r²SCAN + SOC predicts that electrons in MoHgO<sub>4</sub> in C2/c, #15 has a 900 K Seebeck coefficient when doped to 1e+18 carriers per cubic centimeter of -771 μV/K, a 900 K Seebeck coefficient when doped to 1e+19 carriers per cubic centimeter of -573 μV/K, a 900 K Seebeck coefficient when doped to 1e+20 carriers per cubic centimeter of -376 μV/K and a 900 K Seebeck coefficient when doped to 1e+21 carriers per cubic centimeter of -186 μV/K.

r²SCAN + SOC gives holes in YN in P6<sub>3</sub>/mmc, #194 a 900 K Seebeck coefficient when doped to 1e+18 carriers per cubic centimeter of 590 μV/K, a 900 K Seebeck coefficient when doped to 1e+19 carriers per cubic centimeter of 400 μV/K, a 900 K Seebeck coefficient when doped to 1e+20 carriers per cubic centimeter of 220 μV/K and a 900 K Seebeck coefficient when doped to 1e+21 carriers per cubic centimeter of 107 μV/K.

HSE06 + SOC gives electrons in Sn<sub>3</sub>Ti<sub>2</sub>O<sub>10</sub> in Cmm2, #35 a 900 K Seebeck coefficient when doped to 1e+18 carriers per cubic centimeter of -666 μV/K, a 900 K Seebeck coefficient when doped to 1e+19 carriers per cubic centimeter of -468 μV/K, a 900 K Seebeck coefficient when doped to 1e+20 carriers per cubic centimeter of -274 μV/K and a 900 K Seebeck coefficient when doped to 1e+21 carriers per cubic centimeter of -110 μV/K.

HSE06 + SOC gives electrons in n = 3 Ruddlesden–Popper Ti<sub>3</sub>Sr<sub>4</sub>O<sub>10</sub> a 900 K Seebeck coefficient when doped to 1e+18 carriers per cubic centimeter of -641 μV/K, a 900 K Seebeck coefficient when doped to 1e+19 carriers per cubic centimeter of -443 μV/K, a 900 K Seebeck coefficient when doped to 1e+20 carriers per cubic centimeter of -248 μV/K and a 900 K Seebeck coefficient when doped to 1e+21 carriers per cubic centimeter of -94 μV/K.

r²SCAN + SOC predicts that electrons in Zr<sub>3</sub>LaF<sub>15</sub> in R3m, #160 (remark: The electrons are so heavy that they may hop rather than move in bands, which the calculation assumes) has a 900 K Seebeck coefficient when doped to 1e+18 carriers per cubic centimeter of -862 μV/K, a 900 K Seebeck coefficient when doped to 1e+19 carriers per cubic centimeter of -663 μV/K, a 900 K Seebeck coefficient when doped to 1e+20 carriers per cubic centimeter of -465 μV/K and a 900 K Seebeck coefficient when doped to 1e+21 carriers per cubic centimeter of -265 μV/K.

HSE06 + SOC predicts that holes in MgTi2O5 in Cmc21 has a 900 K Seebeck coefficient when doped to 1e+18 carriers per cubic centimeter of 834 μV/K, a 900 K Seebeck coefficient when doped to 1e+19 carriers per cubic centimeter of 636 μV/K, a 900 K Seebeck coefficient when doped to 1e+20 carriers per cubic centimeter of 438 μV/K and a 900 K Seebeck coefficient when doped to 1e+21 carriers per cubic centimeter of 244 μV/K.

HSE06 + SOC predicts that electrons in InScSr<sub>2</sub>S<sub>5</sub> in Cmc2<sub>1</sub>, #36 has a 900 K Seebeck coefficient when doped to 1e+18 carriers per cubic centimeter of -605 μV/K, a 900 K Seebeck coefficient when doped to 1e+19 carriers per cubic centimeter of -407 μV/K, a 900 K Seebeck coefficient when doped to 1e+20 carriers per cubic centimeter of -218 μV/K and a 900 K Seebeck coefficient when doped to 1e+21 carriers per cubic centimeter of -67 μV/K.

HSE06 + SOC gives electrons in Ca2Zr7O16 in R-3 a 900 K Seebeck coefficient when doped to 1e+18 carriers per cubic centimeter of -785 μV/K, a 900 K Seebeck coefficient when doped to 1e+19 carriers per cubic centimeter of -586 μV/K, a 900 K Seebeck coefficient when doped to 1e+20 carriers per cubic centimeter of -388 μV/K and a 900 K Seebeck coefficient when doped to 1e+21 carriers per cubic centimeter of -187 μV/K.

HSE06 + SOC predicts that electrons in YCl<sub>3</sub> in C2/m, #12 has a 900 K Seebeck coefficient when doped to 1e+18 carriers per cubic centimeter of -771 μV/K, a 900 K Seebeck coefficient when doped to 1e+19 carriers per cubic centimeter of -572 μV/K, a 900 K Seebeck coefficient when doped to 1e+20 carriers per cubic centimeter of -375 μV/K and a 900 K Seebeck coefficient when doped to 1e+21 carriers per cubic centimeter of -182 μV/K.

r²SCAN + SOC predicts that electrons in ordered CdTe<sub>0.25</sub>Se<sub>0.5</sub>S<sub>0.25</sub> in I-42m, #121 has a 900 K Seebeck coefficient when doped to 1e+18 carriers per cubic centimeter of -361 μV/K, a 900 K Seebeck coefficient when doped to 1e+19 carriers per cubic centimeter of -180 μV/K and a 900 K Seebeck coefficient when doped to 1e+20 carriers per cubic centimeter of -63 μV/K.

HSE06 + SOC gives electrons in BiScSe3 in R3m a 900 K Seebeck coefficient when doped to 1e+18 carriers per cubic centimeter of -221 μV/K, a 900 K Seebeck coefficient when doped to 1e+19 carriers per cubic centimeter of -337 μV/K and a 900 K Seebeck coefficient when doped to 1e+20 carriers per cubic centimeter of -168 μV/K.

r²SCAN + SOC predicts that holes in TaScO<sub>4</sub> in P2<sub>1</sub>/c, #14 has a 900 K Seebeck coefficient when doped to 1e+18 carriers per cubic centimeter of 750 μV/K, a 900 K Seebeck coefficient when doped to 1e+19 carriers per cubic centimeter of 552 μV/K, a 900 K Seebeck coefficient when doped to 1e+20 carriers per cubic centimeter of 355 μV/K and a 900 K Seebeck coefficient when doped to 1e+21 carriers per cubic centimeter of 173 μV/K.

HSE06 + SOC predicts that electrons in Al<sub>4</sub>Y<sub>2</sub>Sr<sub>6</sub>O<sub>15</sub> in C2, #5 has a 900 K Seebeck coefficient when doped to 1e+18 carriers per cubic centimeter of -527 μV/K, a 900 K Seebeck coefficient when doped to 1e+19 carriers per cubic centimeter of -331 μV/K and a 900 K Seebeck coefficient when doped to 1e+20 carriers per cubic centimeter of -150 μV/K.

r²SCAN + SOC predicts that holes in SnPtS<sub>4</sub> in P2/m, #10 (remark: The undoped crystal's own electrons and holes change the coefficient by 10 μV/K or more up to 10¹⁸ per cm³ at 900 K, and the second set's often at heavier doping and lower temperature too. Those values hang on the gap, and on giving electrons and holes the same relaxation time. r2SCAN usually makes a gap too narrow. HSE06 gives these bands a gap of 1.82 eV) has a 900 K Seebeck coefficient when doped to 1e+18 carriers per cubic centimeter of 687 μV/K, a 900 K Seebeck coefficient when doped to 1e+19 carriers per cubic centimeter of 526 μV/K, a 900 K Seebeck coefficient when doped to 1e+20 carriers per cubic centimeter of 331 μV/K and a 900 K Seebeck coefficient when doped to 1e+21 carriers per cubic centimeter of 157 μV/K.

r²SCAN + SOC predicts that holes in half-Heusler PtHoSb (remark: The undoped crystal's own electrons and holes change the coefficient by 10 μV/K or more up to 10¹⁹ per cm³ at 600 K and up to 10¹⁹ at 900 K, and the second set's often at heavier doping and lower temperature too. Those values hang on the gap, and on giving electrons and holes the same relaxation time. In the DFT code and without spin-orbit coupling, HSE06 gives these bands a gap of 0.74 eV) has a 900 K Seebeck coefficient when doped to 1e+18 carriers per cubic centimeter of 41 μV/K, a 900 K Seebeck coefficient when doped to 1e+19 carriers per cubic centimeter of 174 μV/K and a 900 K Seebeck coefficient when doped to 1e+20 carriers per cubic centimeter of 152 μV/K.

r²SCAN + SOC predicts that electrons in Cu<sub>2</sub>CaO<sub>4</sub> in I4<sub>1</sub>/a, #88 (remark: The undoped crystal's own electrons and holes change the coefficient by 10 μV/K or more up to 10¹⁹ per cm³ at 900 K, and the second set's often at heavier doping and lower temperature too. Those values hang on the gap, and on giving electrons and holes the same relaxation time. r2SCAN usually makes a gap too narrow) has a 900 K Seebeck coefficient when doped to 1e+18 carriers per cubic centimeter of -378 μV/K, a 900 K Seebeck coefficient when doped to 1e+19 carriers per cubic centimeter of -497 μV/K, a 900 K Seebeck coefficient when doped to 1e+20 carriers per cubic centimeter of -356 μV/K and a 900 K Seebeck coefficient when doped to 1e+21 carriers per cubic centimeter of -164 μV/K.